Computed values

## chalcopyrite CuGaS2 (space group I-42d), Cu 2p core level, reference: copper, in space group 225
r²SCAN results
binding energy from the valence band top: 932.37 eV
binding energy shift: -0.33 eV
initial state part of the shift: -1.38 eV
screening part of the shift: 1.05 eV

## C4H6F4Li2N2O11S4 (space group #2), O 1s core electrons
HSE results
binding energy from the valence band top: 528.93 eV

## orthorhombic strontium orthosilicate, Sr 3d core electrons, reference: strontium, in space group 225
r²SCAN results
binding energy from the valence band top: 131.48 eV
binding energy shift: -2.72 eV
initial state part of the shift: -4.69 eV
screening part of the shift: 1.97 eV

## aluminium vanadate (space group #2), V 2p3/2 core electrons
HSE results
binding energy from the valence band top: 514.36 eV

## Ba5Ru2O10 (space group P63/mmc), O 1s core level, reference: IrO2, in space group 136
r²SCAN results
binding energy from the valence band top: 528.22 eV
binding energy shift: -1.78 eV
initial state part of the shift: -2.52 eV
screening part of the shift: 0.73 eV

## sillenite Bi12GeO20, Bi 4f7/2 core electrons
HSE results
binding energy from the valence band top: 155.30 eV

## BiS2 (space group C2/m), S 2p core level, reference: 2H-TaS2, in space group 194
r²SCAN results
binding energy from the valence band top: 161.12 eV
binding energy shift: 0.31 eV
initial state part of the shift: 0.22 eV
screening part of the shift: 0.09 eV

## La4Ga6O15 (space group #46), Ga 2p3/2 core electrons
HSE results
binding energy from the valence band top: 1112.05 eV

## aluminium tantalate (space group #12), O 1s core electrons
HSE results
binding energy from the valence band top: 526.79 eV

## Sr2Sn (space group Pnma), Sr 3d5/2 core level
HSE results
binding energy from the valence band top: 132.59 eV

## ZnBe2S3 (space group Fdd2), Be 1s core level
HSE results
binding energy from the valence band top: 111.47 eV

## orthorhombic beryllium silicon nitride, N 1s core electrons, reference: TiN, in space group 225
r²SCAN results
binding energy from the valence band top: 395.26 eV
binding energy shift: -1.91 eV
initial state part of the shift: -3.73 eV
screening part of the shift: 1.82 eV

## W3MoSe8 (space group P-6m2), Se 3d core level, reference: 2H-NbSe2, in space group 194
r²SCAN results
binding energy from the valence band top: 54.15 eV
binding energy shift: 1.05 eV
initial state part of the shift: 0.64 eV
screening part of the shift: 0.41 eV

## β-Li3TaO4 (space group C2/c), Li 1s core level, reference: lithium, in space group 229
r²SCAN results
binding energy from the valence band top: 52.63 eV
binding energy shift: -2.07 eV
initial state part of the shift: -4.50 eV
screening part of the shift: 2.43 eV

## Si2(CN2)N2 (space group #41), N 1s core electrons
HSE results
binding energy from the valence band top: 395.43 eV

## AgCu2PS4 (space group Pmn21), Cu 2p core level, reference: copper, in space group 225
r²SCAN results
binding energy from the valence band top: 932.46 eV
binding energy shift: -0.24 eV
initial state part of the shift: -1.21 eV
screening part of the shift: 0.97 eV

## PZO (space group #38), O 1s core electrons, reference: IrO2, in space group 136
r²SCAN results
binding energy from the valence band top: 527.82 eV
binding energy shift: -2.18 eV
initial state part of the shift: -3.28 eV
screening part of the shift: 1.10 eV

## CsCeZnS3 (space group Cmcm), Zn 2p core level, reference: zinc, in space group 194
r²SCAN results
binding energy from the valence band top: 1023.22 eV
binding energy shift: 1.42 eV
initial state part of the shift: 0.23 eV
screening part of the shift: 1.19 eV

## TaSbO4 (space group #52), Sb 3d5/2 core electrons
HSE results
binding energy from the valence band top: 525.60 eV

## copper bismuthate (space group #130), Cu 2p3/2 core electrons
HSE results
binding energy from the valence band top: 929.60 eV

## Sr3ScRhO6 (space group #167), O 1s core electrons
HSE results
binding energy from the valence band top: 527.41 eV

## orthorhombic CaTiO3 (space group Pnma), Ti 2p core level, reference: titanium, in space group 194
r²SCAN results
binding energy from the valence band top: 455.05 eV
binding energy shift: 1.25 eV
initial state part of the shift: -0.51 eV
screening part of the shift: 1.76 eV

## skippenite (Bi2TeSe2) (space group R-3m), Se 3d5/2 core level
HSE results
binding energy from the valence band top: 52.32 eV

## bismuthinite (bismuth(III) sulfide), S 2p3/2 core electrons
HSE results
binding energy from the valence band top: 159.65 eV